1. GeSi<sub>4</sub>C [P3m1], neutral antisite Si on the C sublattice, supercell size: 24 atoms: GFN1-xTB (tight binding) density of states within about 0.4 eV of the Fermi level 0.151 states/eV per atom
2. C54 titanium disilicide, neutral vacancy on the Ti sublattice, +2.4% biaxial strain in the (001) plane, 36-atom supercell: PBE density of states within about 0.4 eV of the Fermi level 0.432 states/eV per atom
3. CaZrIn3Sn3 [P4mm]: PBEsol density of states within about 0.4 eV of the Fermi level 0.505 states/eV per atom
4. ZnAl<sub>3</sub>C<sub>3</sub> (zinc aluminum carbide) [R3m], substitutional Cd on the Zn site, dopant: Cd, 14.3%: r²SCAN (remark: doubtful) density of states within about 0.4 eV of the Fermi level 0.386 states/eV per atom
5. YRu<sub>3</sub>B<sub>2</sub> (yttrium ruthenium boride) [P6/mmm], substitutional C on the B site, dopant: C, 25%: rev-vdW-DF2 density of states within about 0.4 eV of the Fermi level 0.615 states/eV per atom
6. W<sub>3</sub>Mo<sub>2</sub>N<sub>5</sub> (tungsten molybdenum nitride) [Cm], neutral vacancy on the W sublattice (site 3 of 3), supercell size: 30 atoms: r²SCAN density of states within about 0.4 eV of the Fermi level 0.434 states/eV per atom
7. WHfS2Te2 [P-6m2]: PBE density of states within about 0.4 eV of the Fermi level 0.411 states/eV per atom
8. TaWS2Se2 [P-6m2], neutral Ta vacancy, 24-atom cell: PBE density of states within about 0.4 eV of the Fermi level 0.373 states/eV per atom
9. WTaN<sub>2</sub> (tungsten tantalum nitride) [P-6m2], neutral interstitial N, supercell size: 36 atoms: PBEsol density of states within about 0.4 eV of the Fermi level 0.348 states/eV per atom
10. WSiGe [Cmmm], Sb substituting for Si, 1 in 12: LDA density of states within about 0.4 eV of the Fermi level 0.213 states/eV per atom
11. NbWMo<sub>2</sub>S<sub>8</sub> (niobium tungsten molybdenum sulfide) [P1]: r2SCAN+D3(BJ)-ATM (remark: doubtful) density of states within about 0.4 eV of the Fermi level 0.229 states/eV per atom
12. SnSi<sub>3</sub> (tin silicide) [Pmma]: r²SCAN density of states within about 0.4 eV of the Fermi level 0.102 states/eV per atom